Computed values

pristine RuAl(110) surface, etch step CCl4(g) → CCl3 (on 1 Ru) + Cl (on 1 Ru), where the CCl3 is held only through its Cl, with no bond from its C to the surface (CCl4 breaking its C-Cl bond), in-plane supercell area: 1.00 nm2
functional: r2SCAN+rVV10
remark: r2SCAN+rVV10's magnetism here may be an artefact
ZPE(TS) − ZPE(adsorbed state): -0.02 eV
zero-point energy correction to the transition-state energy, relative to the separated reactants: -0.02 eV
zero-point correction to the adsorption energy before reaction: 0 eV

InP(100)-(2×2), ending in P dimers with one H each, etch step *In + *PH + HF(g) + HF(g) → *In-F + *PH-H + HF(g) (HF splitting its H-F bond over In and PH, with a second HF as the proton's relay), in-plane supercell area: 1.39 nm2
functional: r2SCAN+rVV10
ZPE(TS) − ZPE(adsorbed state): -0.08 eV
zero-point energy correction to the transition-state energy, relative to the separated reactants: 0.04 eV
ΔZPE for co-adsorbing both reactant molecules prior to reaction: 0.12 eV
zero-point energy correction to the reaction energy, from separated reactants to separated products: 0.01 eV

β-Si3N4(0001) with 6.0 NH2 and 6.0 NH per nm², reaction N-H* + ZnEt2 → N-ZnEt* + C2H6 (first ligand exchange), 1.50 nm² cell
functional: r2SCAN+rVV10
change in activation energy on including ZPE, with the adsorbed state as the initial state: -0.12 eV
zero-point energy correction to the transition-state energy relative to the separated reactants: -0.10 eV
zero-point energy correction to the adsorption energy before reaction: 0.02 eV
zero-point energy correction to the reaction energy from the separated reactants to the separated products: 0.02 eV

(2×1)-reconstructed Si0.5Ge0.5(100) surface with each dimer atom terminated by one hydrogen atom, etch step (*Si)2Ge(OH)2 + H2O(g) + H2O(g) → (*Si)Ge(OH)3 + *SiH + H2O(g) (H2O breaking the Ge-Si back bond, with a second H2O as the proton's relay; once the site has reacted with 1 H2O), reacting Ge: initial d(Ge-O) = 1.79, 1.81 Å, d(Ge-Si) = 2.40, 2.41 Å, 2.40 Å bond broken, 1.22 nm² supercell
functional: r2SCAN+rVV10
remark: one random arrangement of the alloy
ΔE_ZPE, adsorbed reactant to TS: -0.15 eV
ZPE correction to the transition-state energy relative to the separated reactants: 0.07 eV
ΔZPE for co-adsorption of both molecules prior to reaction: 0.22 eV
zero-point energy correction to the reaction energy from separated reactants to separated products: 0.01 eV